Within HSE, CaCrSi$_{2}$O$_{6}$ in C2/c is found to have a calculated band gap of 3.1 eV.
Within r²SCAN, intermetallic Ta$_{5}$Mo$_{3}$ in C2/m is found to have a calculated band gap of 0.0 eV.
Within r2SCAN+rVV10, Pu3SeI7 in P3m1 is found to have a calculated band gap of 0.9 eV.
barium indium molybdenum oxide (Ba$_{2}$InMoO$_{6}$) in R$\bar{3}$m was studied in HSE, where its calculated band gap equals 1.5 eV.
YMnNi4 in Cmmm was studied in r²SCAN, where its calculated band gap equals 0.0 eV.
CaFeSi$_{2}$O$_{6}$ in C2/c was studied in GW (G0W0@r2SCAN), where its calculated band gap equals 3.1 eV.
Within r2SCAN+rVV10, rubidium cerium beryllium selenide (RbCeBeSe$_{3}$) in P2$_{1}$/m is found to have a calculated band gap of 0.9 eV.
SrLaFeRuO$_{6}$ in Pc was studied in HSE, where its calculated band gap equals 1.7 eV.
Be$_{2}$(BO$_{3}$)Br in R$\bar{3}$c was studied in HSE, where its calculated band gap equals 6.3 eV.
AcRhTcO6 in P312 was studied in r²SCAN, where its calculated band gap equals 0.3 eV.
Within HSE, Mg$_{4}$SiS$_{6}$ in Cc is found to have a calculated band gap of 3.8 eV.
Within r²SCAN, intermetallic Nb$_{12}$AuGa$_{3}$ in Pmmm is found to have a calculated band gap of 0.0 eV.